{"formula": "AgGaOS", "sg": "Pmm2, no. 25", "case": "ε_biax = -2.4% in the (010) plane", "xc": "DFT-PBEsol", "density of states N(E) averaged over approximately E_F ± 0.2 eV [states/eV per atom]": 0.127, "strain energy per atom [meV atom⁻¹]": 10.24, "mean biaxial stress (tension positive) [GPa]": -3.918}
{"formula": "CaAl2Si2", "sg": "P-3m1", "case": "+1% biaxial strain in the (0001) plane", "xc": "PBEsol+D3", "density of states N(E) averaged over approximately E_F ± 0.2 eV [states/eV per atom]": 0.155, "strain energy per atom [meV atom⁻¹]": 2.127, "mean biaxial stress (tension positive) [GPa]": 1.606}
{"formula": "Ni₄GeSn", "sg": "P-6m2, no. 187", "xc": "DFT-PBEsol", "density of states N(E) averaged over approximately E_F ± 0.2 eV [states/eV per atom]": 0.612}
{"formula": "Ga₂InAsSb₂", "sg": "P3m1, no. 156", "xc": "DFT-PBEsol", "density of states N(E) averaged over approximately E_F ± 0.2 eV [states/eV per atom]": 0.083}
{"formula": "PtPd₂NiSi₄", "sg": "Pm, no. 6", "xc": "DFT-PBE", "density of states N(E) averaged over approximately E_F ± 0.2 eV [states/eV per atom]": 0.304}
{"formula": "Pd2AuIn2", "sg": "P3m1", "xc": "rev-vdW-DF2", "density of states N(E) averaged over approximately E_F ± 0.2 eV [states/eV per atom]": 0.388}
{"formula": "Pb₂TiMnO₆", "sg": "P4/mmm, no. 123", "xc": "DFT (LDA)", "density of states N(E) averaged over approximately E_F ± 0.2 eV [states/eV per atom]": 0.176, "spin polarization near the Fermi level [%]": 96.58, "max. atomic spin moment m_s [μB]": 2.656}
{"formula": "CaLaFe₂O₆", "sg": "Fm-3m, no. 225", "xc": "DFT (r2SCAN)", "density of states N(E) averaged over approximately E_F ± 0.2 eV [states/eV per atom]": 0.241, "spin polarization near the Fermi level [%]": -19.89, "max. atomic spin moment m_s [μB]": 3.475}
{"formula": "Pb₂ZnSeTe₂", "sg": "I4mm, no. 107", "case": "in the Pb₂CdSeTe₂ lattice", "xc": "DFT (r2SCAN)", "remark": "doubtful", "density of states N(E) averaged over approximately E_F ± 0.2 eV [states/eV per atom]": 0.071}
{"formula": "hexagonal close-packed niobium", "xc": "revPBE", "density of states N(E) averaged over approximately E_F ± 0.2 eV [states/eV per atom]": 1.435, "mean magnitude of the group velocity on the Fermi surface [10⁵ m/s]": 4.603}
{"formula": "IrCo₂NiAl₄", "sg": "Pmmm, no. 47", "xc": "DFT (r2SCAN)", "density of states N(E) averaged over approximately E_F ± 0.2 eV [states/eV per atom]": 0.276, "spin polarization near the Fermi level [%]": 26.32, "max. atomic spin moment m_s [μB]": 0.830}
{"formula": "zirconium monosulfide (ZrS)", "sg": "P4/nmm, no. 129", "case": "ε_biax = -1% in the (100) plane", "xc": "DFT (LDA)", "density of states N(E) averaged over approximately E_F ± 0.2 eV [states/eV per atom]": 0.567, "mean magnitude of the group velocity on the Fermi surface [10⁵ m/s]": 6.077, "strain energy per atom [meV atom⁻¹]": 2.534, "mean biaxial stress (tension positive) [GPa]": -2.410}